- pristine (100) surface of TiN, reaction Ru(EtCp)2 → C14H17Ru* + H* (by C-H scission, on the surface's metal atoms; Ru(EtCp)2 = bis(ethylcyclopentadienyl)ruthenium) at a full inhibitor layer of methanesulfonic acid (bound by MeSO3H → CH3SO3* + ½ H2; 5.6 per nm²), 1.78 nm² slab cell, gas phase at 10 Pa: transition-state theory on optB88-vdW//r2SCAN+rVV10 (remark: not checked against measurements; a surface atom is drawn up, over an unknown barrier; from a constrained structure, not a true saddle; its electronic state is in doubt; the final products' energy is unknown; with estimated vibrations) log10 of the site-normalized net reaction rate in s⁻¹ at 150 °C, with competing channels neglected -69.9, log10 of the site-normalized net reaction rate in s⁻¹ at 250 °C, with competing channels neglected -56.7, log10 of the site-normalized net reaction rate in s⁻¹ at 350 °C, with competing channels neglected -47.7
- (110) face of molybdenum with a half monolayer of atomic oxygen adsorbed in threefold hollow positions (2×1 periodicity), reaction [C6H6N]* + Hf(NMe2)4 → NMe2* + [C6H6N]Hf(NMe2)3 (Hf(NMe2)4 = tetrakis(dimethylamido)hafnium) at a full inhibitor layer of aniline (bound by aniline → C6H6N* + ½ H2; 3.9 per nm²), 1.82 nm² slab cell, gas phase at 10 Pa: transition-state theory on rev-vdW-DF2//r2SCAN+rVV10 (remark: not checked against measurements; from a constrained structure, not a true saddle; the final products' energy is unknown; with estimated vibrations) log10 of the site-normalized net reaction rate in s⁻¹ at 150 °C, with competing channels neglected -46.9, log10 of the site-normalized net reaction rate in s⁻¹ at 250 °C, with competing channels neglected -39.4, log10 of the site-normalized net reaction rate in s⁻¹ at 350 °C, with competing channels neglected -34.2
- amorphous HfO2 with 6.7 OH per nm², reaction C6H9* + H2O → BuCCH + OH* at a full inhibitor layer of 1-hexyne (bound by BuCCH + OH* → C6H9* + H2O; 5.0 per nm²), 1.19 nm² cell, gas at 10 Pa: transition-state theory on r2SCAN+rVV10 (remark: this method missed its lab check on layers' densities and losses; one patch of a glass that a learned potential made; other bonds change too; the loss may only thin the layer; the reference surface relaxed to a lower form) log10 of the site-normalized net reaction rate in s⁻¹ at 150 °C, with competing channels neglected 4.2, log10 of the site-normalized net reaction rate in s⁻¹ at 250 °C, with competing channels neglected 3.7, log10 of the site-normalized net reaction rate in s⁻¹ at 350 °C, with competing channels neglected 3.3, log10 of the site-normalized net reaction rate in s⁻¹ at 450 °C, with competing channels neglected 3.0
- methylated amorphous SiO2 (a model of SiOCH), with 2.8 Si-CH3 and 1.4 OH per nm², carrying the product of O-H* + Mo(PhEt)2 → O-Mo(PhEt)(PhEt·H)*, reaction Mo(PhEt)(PhEt·H)* + H2 → Mo(PhEt·H)(H2)* + PhEt (with the co-reactant's H-H bond parted), 1.45 nm² slab cell, gas phase at 10 Pa: transition-state theory on r2SCAN+rVV10 (remark: not checked against measurements; a lower path may exist; an approximate top, which may be no true saddle; its electronic state is in doubt; one patch of a glass that a learned potential made; the precursor's own reaction is doubtful; the slab may have a lower form; with estimated vibrations) log10 of the site-normalized net reaction rate in s⁻¹ at 150 °C, with competing channels neglected -11.2, log10 of the site-normalized net reaction rate in s⁻¹ at 250 °C, with competing channels neglected -8.5, log10 of the site-normalized net reaction rate in s⁻¹ at 350 °C, with competing channels neglected -6.7, log10 of the site-normalized net reaction rate in s⁻¹ at 450 °C, with competing channels neglected -5.4
- clean (111) surface of copper, reaction [C5H4N]* + Ru(tmm)(CO)3 → [C5H4N]Ru(tmm)(CO)2* + CO (Ru(tmm)(CO)3 = tricarbonyl(trimethylenemethane)ruthenium) at a full inhibitor layer of pyridine (bound by pyridine → C5H4N* + ½ H2; 4.7 per nm²), 1.48 nm² slab cell, gas phase at 10 Pa: transition-state theory on optB88-vdW//r2SCAN+rVV10 (remark: not checked against measurements; from a constrained structure, not a true saddle; the final products' energy is unknown; with estimated vibrations) log10 of the site-normalized net reaction rate in s⁻¹ at 150 °C, with competing channels neglected -29.6, log10 of the site-normalized net reaction rate in s⁻¹ at 250 °C, with competing channels neglected -24.2, log10 of the site-normalized net reaction rate in s⁻¹ at 350 °C, with competing channels neglected -20.4
- β-Si<sub>3</sub>N<sub>4</sub>(0001) with Cl and NH coverages of 6.0 and 6.0 nm⁻², reaction N-H* + RuCp2 → N-Ru(C5H5)* + CpH (RuCp2 = bis(cyclopentadienyl)ruthenium), 1.50 nm² slab cell, gas phase at 10 Pa: transition-state theory on rev-vdW-DF2//r2SCAN+rVV10 (remark: this method missed its lab check on sticking probabilities; a higher saddle may lie on the way) log10 of the site-normalized net reaction rate in s⁻¹ at 150 °C, with competing channels neglected -50.2, log10 of the site-normalized net reaction rate in s⁻¹ at 250 °C, with competing channels neglected -40.6, log10 of the site-normalized net reaction rate in s⁻¹ at 350 °C, with competing channels neglected -34.0, log10 of the site-normalized net reaction rate in s⁻¹ at 450 °C, with competing channels neglected -29.2
- amorphous MoO3 with 4.1 OH per nm² (a model of molybdenum's native oxide), carrying the product of O-H* + Mo(NtBu)2(NMe2)2 → O-Mo(NtBu)2(NMe2)* + HNMe2, reaction Mo(NtBu)2(NMe2)* + H2 → MoH(NtBu)2* + HNMe2, 1.46 nm² cell, gas at 10 Pa: transition-state theory on rev-vdW-DF2//r2SCAN+rVV10 (remark: not checked against measurements; from a constrained structure, not a true saddle; one patch of a glass that a learned potential made; with estimated vibrations) log10 of the site-normalized net reaction rate in s⁻¹ at 150 °C, with competing channels neglected -8.3, log10 of the site-normalized net reaction rate in s⁻¹ at 250 °C, with competing channels neglected -6.0, log10 of the site-normalized net reaction rate in s⁻¹ at 350 °C, with competing channels neglected -4.4, log10 of the site-normalized net reaction rate in s⁻¹ at 450 °C, with competing channels neglected -3.2
- bare C54 TiSi<sub>2</sub>(001) surface, reaction Hf(NMe2)4 → C8H23HfN4* + H* (by C-H scission; Hf(NMe2)4 = tetrakis(dimethylamido)hafnium) at a full inhibitor layer of aniline (bound by aniline → C6H6N* + H*; 4.5 per nm²), 1.57 nm² slab cell, gas phase at 10 Pa: transition-state theory on optB88-vdW//r2SCAN+rVV10 (remark: not checked against measurements; a higher saddle may lie on the way; assumes that the H is carried off; the inhibitors move aside, over an unknown barrier; the slab has a lower form; with estimated vibrations) log10 of the site-normalized net reaction rate in s⁻¹ at 150 °C, with competing channels neglected -30.6, log10 of the site-normalized net reaction rate in s⁻¹ at 250 °C, with competing channels neglected -26.1, log10 of the site-normalized net reaction rate in s⁻¹ at 350 °C, with competing channels neglected -23.1
- clean (0001) surface of ruthenium, reaction Co(CO)3(NO) → Co(CO)3* + NO*, 1.01 nm² slab cell, gas phase at 10 Pa: transition-state theory on rev-vdW-DF2//r2SCAN+rVV10 (remark: this method missed its lab check on sticking probabilities; the product can fall back, so it assumes a further step that takes 1 s; the saddle may be that of another motion) log10 of the site-normalized net reaction rate in s⁻¹ at 150 °C, with competing channels neglected 1.5, log10 of the site-normalized net reaction rate in s⁻¹ at 250 °C, with competing channels neglected 1.2, log10 of the site-normalized net reaction rate in s⁻¹ at 350 °C, with competing channels neglected 1.0, log10 of the site-normalized net reaction rate in s⁻¹ at 450 °C, with competing channels neglected 0.9
- clean (110) surface of tungsten, reaction MoO2(acac)2 → C10H13MoO6* + H* (by C-H scission; MoO2(acac)2 = bis(acetylacetonato)dioxomolybdenum) at a full inhibitor layer of bis(dimethylamino)dimethylsilane (bound by SiMe2(NMe2)2 → SiC4H12N* + C2H6N*; 1.3 per nm²), less one molecule per cell,, 1.48 nm² slab cell, gas phase at 10 Pa: transition-state theory on optB88-vdW//r2SCAN+rVV10 (remark: not checked against measurements; assumes that the H is carried off; with estimated vibrations) log10 of the site-normalized net reaction rate in s⁻¹ at 150 °C, with competing channels neglected 4.2, log10 of the site-normalized net reaction rate in s⁻¹ at 250 °C, with competing channels neglected 4.1, log10 of the site-normalized net reaction rate in s⁻¹ at 350 °C, with competing channels neglected 4.1
- Ge(100)-(2×1):H with one H per dimer atom, reaction Ge-H* + MoCl5 → Ge-Cl* + MoHCl4, 1.28 nm² slab cell, gas phase at 10 Pa: transition-state theory on rev-vdW-DF2//r2SCAN+rVV10 (remark: this method missed its lab check on sticking probabilities; a lower path may exist; an electron probably moves on adsorption; with estimated vibrations) log10 of the site-normalized net reaction rate in s⁻¹ at 150 °C, with competing channels neglected 1.3, log10 of the site-normalized net reaction rate in s⁻¹ at 250 °C, with competing channels neglected 0.8, log10 of the site-normalized net reaction rate in s⁻¹ at 350 °C, with competing channels neglected 0.6, log10 of the site-normalized net reaction rate in s⁻¹ at 450 °C, with competing channels neglected 0.4
- bare cubic TaN(100), distorted, reaction HfCl4 → HfCl4* (between the inhibitors) at a full inhibitor layer of 3-hexyne (bound by hexyne → C6H9* + ½ H2; 3.2 per nm²), less one molecule per cell,, 1.54 nm² slab cell, gas phase at 10 Pa: transition-state theory on r2SCAN+rVV10 (remark: not checked against measurements; from a constrained structure, not a true saddle; its electronic state is in doubt; the ideal slab's distortion is peculiar to this cell; the top may be a constrained point on the way into the layer; with estimated vibrations) log10 of the site-normalized net reaction rate in s⁻¹ at 150 °C, with competing channels neglected 4.1, log10 of the site-normalized net reaction rate in s⁻¹ at 250 °C, with competing channels neglected 3.7, log10 of the site-normalized net reaction rate in s⁻¹ at 350 °C, with competing channels neglected 3.1
- amorphous Al<sub>2</sub>O<sub>3</sub> surface with an OH density of 7.2 nm⁻², reaction O-H* + SiMe2Cl2 → O-SiMe2Cl* + HCl (SiMe2Cl2 = dichlorodimethylsilane), 1.11 nm² slab cell, gas phase at 10 Pa: transition-state theory on ωB97M-V//r2SCAN+rVV10 (remark: r2SCAN+rVV10 missed its lab check on sticking probabilities; a lower path may exist; an adduct forms first, over the path's highest saddle; one patch of a glass that a learned potential made; the adsorbed product is no minimum; the slab has a lower form) log10 of the site-normalized net reaction rate in s⁻¹ at 150 °C, with competing channels neglected 1.4, log10 of the site-normalized net reaction rate in s⁻¹ at 250 °C, with competing channels neglected 0.9, log10 of the site-normalized net reaction rate in s⁻¹ at 350 °C, with competing channels neglected 0.6, log10 of the site-normalized net reaction rate in s⁻¹ at 450 °C, with competing channels neglected 0.4